Calculated properties

Formula, Space group, Case, Functional, Heat of solution of Cu [eV], Heat of solution of Cu at saturation [eV], Change of volume by one atom of Cu [Å³], Excess of the heat at saturation over that from the element [eV]
Ti₃TaN₂, Cmcm, copper dissolved at low concentration, DFT-r2SCAN, 2.43, 2.45, -3.4, 0.02
Ta2WC3, Pnma, dilute Cu solute, DFT-r2SCAN, 3.10, 3.10, -1.8, 0.00
Ta₄C₃N, P6₃/mmc, copper dissolved at low concentration, DFT-r2SCAN, 2.04, 2.04, -1.0, 0.00
ordered TiTa₀.₅Nb₀.₅C₂, I4̄m2, copper dissolved at low concentration, DFT-r2SCAN, 3.05, 3.05, 8.6, 0.00
Ti₃NbC₄, Cmmm, copper dissolved at low concentration, DFT-r2SCAN, 2.38, 2.38, 8.7, 0.00
Ti4NbC4N, I4/m, dilute Cu solute, DFT-r2SCAN, 2.88, 2.88, 8.6, 0.00
Zr₂Mo₃C₅, P6̄m2, copper dissolved at low concentration, DFT-r2SCAN, 2.86, 2.86, 9.2, 0.00
YThCo₁₀, Cmmm, copper dissolved at low concentration, DFT-r2SCAN, -0.27, -0.13, 1.3, 0.14
ReIr, Pmma, dilute Cu solute, DFT-r2SCAN, 0.81, 0.81, -1.6, 0.00
RuOs, Pmma, copper dissolved at low concentration, DFT-PBEsol, 1.10, 1.10, -1.4, 0.00
TiCoAs, Pnma, copper dissolved at low concentration, DFT-r2SCAN, 0.70, 0.70, 3.0, 0.00
Sc₂HfNbC₂N₂, Cmmm, copper dissolved at low concentration, DFT-r2SCAN, 3.19, 3.19, 9.6, 0.00
Fe₄Co₃, R3̄m, copper dissolved at low concentration, DFT-r2SCAN, 0.22, 0.22, 0.0, 0.00
Ti₄WC₄N, P6₃/mmc, copper dissolved at low concentration, DFT-r2SCAN, 2.95, 2.95, 1.4, 0.00
L12 TaCo₃, -, copper dissolved at low concentration, DFT-r2SCAN, 0.16, 0.16, 0.9, 0.00
Ti₅B₆, Cmmm, copper dissolved at low concentration, DFT-r2SCAN, 1.85, 1.95, 8.8, 0.10
Zr4CN3, Pm-3m, dilute Cu solute, DFT-r2SCAN, 1.74, 1.86, 8.9, 0.11
pentatungsten trisilicide, P4/nmm, copper dissolved at low concentration, DFT-r2SCAN, 0.64, 0.64, 0.1, 0.00
ScTaW₂C₄, Pnma, copper dissolved at low concentration, DFT-r2SCAN, 3.67, 3.67, 9.3, 0.00
Ti₈C₂N₅, Immm, copper dissolved at low concentration, DFT-r2SCAN, 3.31, 3.31, -0.2, 0.00
Hf₂TaOs₄In, P4/mmm, copper dissolved at low concentration, DFT (LDA), 0.83, 0.97, -0.8, 0.14
HfTi2Mo3C6, P63/mcm, dilute Cu solute, DFT-r2SCAN, 3.31, 3.31, -4.5, 0.00
ordered W₀.₅Mo₀.₅, Cmmm, copper dissolved at low concentration, DFT-r2SCAN, 1.32, 1.32, -3.0, 0.00
Nb₂MoCN₂, Amm2, copper dissolved at low concentration, DFT-PBEsol, 2.32, 2.32, -2.0, 0.00